Computed values

* Al₂Au₉Ca in I4₁/amd: r2SCAN meta-GGA imaginary part of the interband dielectric function at 0.5 eV 187, imaginary part of the interband dielectric function at 0.75 eV 79, imaginary part of the interband dielectric function at 1 eV 41, imaginary part of the interband dielectric function at 1.25 eV 25, imaginary part of the interband dielectric function at 1.5 eV 17, imaginary part of the interband dielectric function at 2 eV 7.8
* Ni₁₆Mn₆Si₇ G-phase: r2SCAN meta-GGA imaginary part of the interband dielectric function at 0.5 eV 82, imaginary part of the interband dielectric function at 0.75 eV 47, imaginary part of the interband dielectric function at 1 eV 37, imaginary part of the interband dielectric function at 1.25 eV 30, imaginary part of the interband dielectric function at 1.5 eV 27, imaginary part of the interband dielectric function at 2 eV 22
* Au₅CuLa₆ in Immm: r2SCAN meta-GGA imaginary part of the interband dielectric function at 0.5 eV 33, imaginary part of the interband dielectric function at 0.75 eV 26, imaginary part of the interband dielectric function at 1 eV 22, imaginary part of the interband dielectric function at 1.25 eV 18, imaginary part of the interband dielectric function at 1.5 eV 14, imaginary part of the interband dielectric function at 2 eV 19
* CaZnGa4 in Cmcm: r2SCAN meta-GGA imaginary part of the interband dielectric function at 0.5 eV 142, imaginary part of the interband dielectric function at 0.75 eV 105, imaginary part of the interband dielectric function at 1 eV 70, imaginary part of the interband dielectric function at 1.25 eV 44, imaginary part of the interband dielectric function at 1.5 eV 36, imaginary part of the interband dielectric function at 2 eV 26
* AgNiMg₄ in P4/mmm: r2SCAN meta-GGA imaginary part of the interband dielectric function at 0.5 eV 51, imaginary part of the interband dielectric function at 0.75 eV 26, imaginary part of the interband dielectric function at 1 eV 15, imaginary part of the interband dielectric function at 1.25 eV 12, imaginary part of the interband dielectric function at 1.5 eV 19, imaginary part of the interband dielectric function at 2 eV 26
* Al₅NiCa in P4/mmm: r2SCAN meta-GGA imaginary part of the interband dielectric function at 3 eV 20, imaginary part of the interband dielectric function at 5 eV 6.6
* In₂AuRh in P4/mmm: r2SCAN meta-GGA imaginary part of the interband dielectric function at 3 eV 8.9, imaginary part of the interband dielectric function at 5 eV 9.1
* V2Mn3Si in Cmmm: r2SCAN meta-GGA imaginary part of the interband dielectric function at 3 eV 20, imaginary part of the interband dielectric function at 5 eV 11
* SnInCu in C2/m: r2SCAN meta-GGA imaginary part of the interband dielectric function at 3 eV 9.3, imaginary part of the interband dielectric function at 5 eV 3.7
* Y2MgCu9 in R-3m: r2SCAN meta-GGA imaginary part of the interband dielectric function at 3 eV 9.6, imaginary part of the interband dielectric function at 5 eV 6.1
* Ni₃Ge₂ in Cmcm: r2SCAN meta-GGA imaginary part of the interband dielectric function at 3 eV 13, imaginary part of the interband dielectric function at 5 eV 12
* InPd₃Sr₂Sb₄ in P4̄m2: r2SCAN+rVV10 imaginary part of the interband dielectric function at 0.5 eV 42, imaginary part of the interband dielectric function at 0.75 eV 22, imaginary part of the interband dielectric function at 1 eV 14, imaginary part of the interband dielectric function at 1.25 eV 14, imaginary part of the interband dielectric function at 1.5 eV 12, imaginary part of the interband dielectric function at 2 eV 12
* RhPdPt6 in P4/mmm: r2SCAN meta-GGA imaginary part of the interband dielectric function at 0.5 eV 181, imaginary part of the interband dielectric function at 0.75 eV 95, imaginary part of the interband dielectric function at 1 eV 57, imaginary part of the interband dielectric function at 1.25 eV 41, imaginary part of the interband dielectric function at 1.5 eV 33, imaginary part of the interband dielectric function at 2 eV 24
* PtMnTi₂ in P4/mmm: r2SCAN meta-GGA imaginary part of the interband dielectric function at 0.5 eV 88, imaginary part of the interband dielectric function at 0.75 eV 61, imaginary part of the interband dielectric function at 1 eV 39, imaginary part of the interband dielectric function at 1.25 eV 23, imaginary part of the interband dielectric function at 1.5 eV 17, imaginary part of the interband dielectric function at 2 eV 14
* Co₃ScSi₇ in R3̄c: r2SCAN meta-GGA imaginary part of the interband dielectric function at 3 eV 20, imaginary part of the interband dielectric function at 5 eV 17
* Y3Ni2Cu9 in Immm: r2SCAN meta-GGA imaginary part of the interband dielectric function at 0.5 eV 116, imaginary part of the interband dielectric function at 0.75 eV 58, imaginary part of the interband dielectric function at 1 eV 33, imaginary part of the interband dielectric function at 1.25 eV 25, imaginary part of the interband dielectric function at 1.5 eV 23, imaginary part of the interband dielectric function at 2 eV 16